Simulation summary

## Ru2 W1 in I41/amd
r2SCAN, intrinsic part, bands filled at 300 K results
spin-Hall conductivity (SHC) at the r²SCAN level: 48 ħ/e S/cm

## HfSn2 in P6222
r2SCAN, intrinsic part, bands filled at 300 K results
spin-Hall conductivity (SHC) at the r²SCAN level: -281 ħ/e S/cm
r2SCAN spin Hall conductivity with spin polarization parallel to the spin current: 287 ħ/e S/cm

## Ca2Pt2Ag in Immm
r2SCAN, intrinsic part, bands filled at 300 K results
spin-Hall conductivity (SHC) at the r²SCAN level: 212 ħ/e S/cm
r2SCAN spin Hall conductivity with spin polarization parallel to the spin current: 323 ħ/e S/cm

## C4 Hf1 Nb2 Sc1 in R-3m
r2SCAN, intrinsic part, bands filled at 300 K results
spin-Hall conductivity (SHC) at the r²SCAN level: -25 ħ/e S/cm
r2SCAN spin Hall conductivity with spin polarization parallel to the spin current: 49 ħ/e S/cm

## B1 Ir1 Pd1 in Fdd2
r2SCAN, intrinsic part, bands filled at 300 K results
spin-Hall conductivity (SHC) at the r²SCAN level: 345 ħ/e S/cm
r2SCAN spin Hall conductivity with spin polarization parallel to the spin current: 181 ħ/e S/cm

## Mo1 P1 in P-6m2
r2SCAN, intrinsic part, bands filled at 300 K results
spin-Hall conductivity (SHC) at the r²SCAN level: 265 ħ/e S/cm
r2SCAN spin Hall conductivity with spin polarization parallel to the spin current: 89 ħ/e S/cm